CoGaGe (space group F-43m) / PBEsol+DMFT / largest lasting magnetic moment of any d shell in the paramagnetic regime 0.138 μ_B / instantaneous d-shell moment (maximum over sites) 1.340 μ_B / quasiparticle mass enhancement 1.258
Sc3CoAl3SiGe (space group P-6) / PBEsol+DMFT / largest lasting magnetic moment of any d shell in the paramagnetic regime 0.076 μ_B / instantaneous d-shell moment (maximum over sites) 1.372 μ_B / quasiparticle mass enhancement 1.070
intermetallic Sc6Co3In2Ga (space group Cmmm) / PBEsol+DMFT / largest lasting magnetic moment of any d shell in the paramagnetic regime 0.456 μ_B / instantaneous d-shell moment (maximum over sites) 1.476 μ_B / quasiparticle mass enhancement 1.603
Ca2VO3 (space group Immm), +0.8% uniaxial strain along [010] / PBEsol+DMFT / largest lasting magnetic moment of any d shell in the paramagnetic regime 2.929 μ_B / instantaneous d-shell moment (maximum over sites) 3.000 μ_B
ordered ZrTiAs0.5Sb0.5 (space group I4mm) / PBEsol+DMFT / largest lasting magnetic moment of any d shell in the paramagnetic regime 0.254 μ_B / instantaneous d-shell moment (maximum over sites) 1.661 μ_B / quasiparticle mass enhancement 1.220
niobium vanadium nitride Nb2V4N3 (space group C2) / PBEsol+DMFT / largest lasting magnetic moment of any d shell in the paramagnetic regime 0.178 μ_B / instantaneous d-shell moment (maximum over sites) 1.820 μ_B / quasiparticle mass enhancement 1.275
nickel gallium germanide Ni2Ga2Ge (space group P-3m1) / PBEsol+DMFT / largest lasting magnetic moment of any d shell in the paramagnetic regime 0.014 μ_B / instantaneous d-shell moment (maximum over sites) 0.968 μ_B / quasiparticle mass enhancement 1.115
copper fluoride CuF3 (space group P6322), -3% biaxial strain in the (10-10) plane, other dimensions held / PBEsol+DMFT / largest lasting magnetic moment of any d shell in the paramagnetic regime 1.777 μ_B / instantaneous d-shell moment (maximum over sites) 1.829 μ_B